DFT results

At the PBE0+SOC level, Ca3SnF2 (Cmcm) (+1.6% biaxial strain in the (001) plane) shows a calculated energy band gap of 2.09 eV.
At the DFT-LDA level, Ca3SiO5 (P-43m) shows a calculated energy band gap of 3.38 eV.
According to mBEEF, Cd2HgO3 (R-3m) has a calculated energy band gap of 0.48 eV.
At the HSE12s level, trigonal GeSi10C (P3m1) (-3% biaxial strain in the (0001) plane, other dimensions held) shows a calculated energy band gap of 0.15 eV.
At the HSE06 hybrid DFT level, rhombohedral Al5In2As4P3 (R3m) shows a calculated energy band gap of 1.43 eV.
According to GW (G₀W₀@r2SCAN), Zn5S2SeTe2 (Cm) has a calculated energy band gap of 2.26 eV.
According to HSE06 hybrid DFT, tetragonal CdRbAs (P4/nmm) (on the lattice of KCdAs) has a calculated energy band gap of 1.05 eV.
According to GLLB-SC, orthorhombic BaSeBr (Immm) (-4.5% uniaxial strain along [010]) has a calculated energy band gap of 2.66 eV.
According to HSE12, tetragonal Al3Zn (I4/mmm) has a calculated energy band gap of 0.00 eV.
At the DFT (PBEsol) level, trigonal VWS3Se (P3m1) (+0.5% biaxial strain in the (0001) plane) shows a calculated energy band gap of 0.00 eV.
According to HSE06+D3(BJ), TiZrSnS6 (Cm) (+0.8% biaxial strain in the (001) plane) has a calculated energy band gap of 1.10 eV.
According to HISS, HfAu3 (I4/mmm) has a calculated energy band gap of 0.00 eV.
At the TASK level, hexagonal ordered InGa0.5Al0.5O3 (P-6m2) (at 20 GPa) shows a calculated energy band gap of 4.17 eV.
According to r2SCAN meta-GGA, Be2TeSe (Cmmm) has a calculated energy band gap of 2.72 eV.
According to HSE06 hybrid DFT, rhombohedral IrKS2 (R3m) (+1.5% uniaxial strain along [0001]) has a calculated energy band gap of 2.29 eV.
At the mBEEF level, tetragonal Al5Rh4Co (P4/m) shows a calculated energy band gap of 0.00 eV.
According to r2SCAN+D3(BJ)-ATM, scheelite lutetium orthoniobate (-0.5% biaxial strain in the (001) plane) has a calculated energy band gap of 4.24 eV.
According to HSE06 hybrid DFT, monoclinic Al2Si2S5O (Cm) has a calculated energy band gap of 2.89 eV.
At the HSE06 hybrid DFT level, rhombohedral Al7As2Sb5 (R3m) (-2% uniaxial strain along [11-20]) shows a calculated energy band gap of 1.05 eV.
At the r2SCAN+SOC level, Na2KPdCl5F (Cm) shows a calculated energy band gap of 0.00 eV.
According to r2SCAN+rVV10, monoclinic MgCu2SiSe2Te2 (C2) has a calculated energy band gap of 1.22 eV.
At the HSE06 hybrid DFT level, trigonal Li6NBr3 (P-3m1) shows a calculated energy band gap of 3.11 eV.
At the r2SCAN meta-GGA level, rhombohedral ZrYSb2 (R-3m) shows a calculated energy band gap of 0.00 eV.
According to HSE06 hybrid DFT, BeZn3Se4 (Pm) (+0.8% biaxial strain in the (010) plane) has a calculated energy band gap of 2.82 eV.
According to WC, trigonal Ti2W3NbC3 (P3m1) (on the lattice of NbW3Mo2C3) has a calculated energy band gap of 0.00 eV.
At the HSE03 level, orthorhombic CuVTiTa (Ama2) shows a calculated energy band gap of 0.00 eV.
Measurements on SrCl2 (Fm-3m) find a band gap of 7.5 eV. At the GW (G₀W₀@r2SCAN) level, fluorite-type strontium dichloride shows a calculated energy band gap of 7.87 eV.
In experiments on unstrained GeSe2 (amorphous), the optical gap is 2.2 eV (optical absorption). At the MN15 level, GeSe2 (I-42d) (-1.5% biaxial strain in the (110) plane) shows a calculated energy band gap of 4.10 eV.
According to r2SCAN meta-GGA, cubic PdAuZrMg (F-43m) has a calculated energy band gap of 0.00 eV.
At the HSE06 hybrid DFT level, Ti2VMoN2 (Imm2) shows a calculated energy band gap of 0.00 eV.
At the DFT-LDA level, LiSrSb (P4/nmm) (on the lattice of LiBaSb) shows a calculated energy band gap of 0.89 eV.
According to r2SCANh, tetragonal Al2InP2Sb (I-4m2) (at 4 GPa) has a calculated energy band gap of 1.71 eV.